Calculations on monoclinic NaZnSO<sub>4</sub>F (C2/c, #15) with PBEsol+D3 yield a formation energy of -1.91 eV/atom.

With rev-vdW-DF2, we obtain for orthorhombic GeSe (Cmcm, #63) a density of states within about 0.2 eV of the Fermi level of 0.131 states/eV per atom.

With DFT-r2SCAN, we obtain for tetragonal Hf<sub>2</sub>Ti<sub>2</sub>C<sub>3</sub> (I4/mmm, #139) a density of states within about 0.2 eV of the Fermi level of 0.444 states/eV per atom.

Calculations on trigonal TiTaHfRu<sub>3</sub> (P3m1, #156) with optB86b-vdW yield a formation energy of -0.61 eV/atom.

Calculations on monoclinic Sb<sub>2</sub>Te<sub>2</sub>O<sub>7</sub> (C2/m, #12) with DFT-PBEsol yield a formation energy of -1.13 eV/atom.

Calculations on hexagonal NbIrCo (P6<sub>3</sub>/mmc, #194) (pressure: 8 GPa) with DFT-PBEsol yield a lowest optical phonon at the zone centre (negative if imaginary) of 116.4 cm⁻¹.

Calculations on tetragonal SnSi<sub>5</sub> (I-4m2, #119) with DFT-r2SCAN yield a hole mass (harmonic mean over directions) of 0.191 m_e.

With DFT-PBEsol, we obtain for rhombohedral CdZn<sub>4</sub>Se<sub>2</sub>Te<sub>3</sub> (R3m, #160) (+2% [1-100] uniaxial strain) (remark: without LO-TO splitting) a highest zone-center phonon of 222 cm-1.